Calculated properties

crystal & symmetry & system & functional & remark & ¹⁰¹Ru isotropic hyperfine constant [MHz] & b(¹⁰¹Ru) [A∥ = a + 2b] [MHz] \\
\hline
bixbyite indium(III) oxide & Ia$\bar{3}$ & Ru dopant on an In site, charge +1, spin 1, on the In site with 6 O at a mean 2.18 Å, about Ci symmetry, nucleus: Ru with 6 O at 1.97 to 2.05 Å, part of the defect and with the most spin & DD-PBE0 on HSE06 geometries & transition-metal guests' couplings missed their lab check; the orbital term is left out, and may be large & 76.6 & -18.2 \\
4H-silicon carbide & - & Ru interstitial, 4H polytype, charge +1, spin 1/2, about Cs symmetry, nucleus: Ru with 6 Si at 2.14 to 2.63 Å and 6 C at 2.19 to 2.35 Å, part of the defect and with the most spin & PBEsol on HSE06 geometries & transition-metal guests' couplings missed their lab check; the orbital term is left out, and may be large & 21.0 & -19.8 \\
baddeleyite (zirconium dioxide) & - & Ru dopant on a Zr site, charge -3, spin 1/2, about C1 symmetry, nucleus: Ru with 4 O at 1.98 to 2.13 Å and 2 Zr at 2.68 to 2.79 Å, part of the defect and with the most spin & PBEsol on HSE06 geometries & transition-metal guests' couplings missed their lab check; this charge is never the stable one; the orbital term is left out, and may be large & 15.3 & 32.6 \\
rutile (titanium dioxide) & - & Ru dopant on a Ti site, charge +1, spin 3/2, about D2h symmetry, nucleus: Ru with 6 O at 1.92 to 1.96 Å, part of the defect and with the most spin & PBEsol on HSE06 geometries & transition-metal guests' couplings missed their lab check; the orbital term is left out, and may be large & 43.2 & 1.35 \\
rutile GeO2 & P42/mnm & Ru on Ge's site, charge +1, spin 3/2, about D2h symmetry, nucleus: Ru with 6 O at 1.91 to 1.94 Å, part of the defect and with the most spin & HSE06 & transition-metal guests' couplings missed their lab check; the orbital term is left out, and may be large & 64.5 & -1.89 \\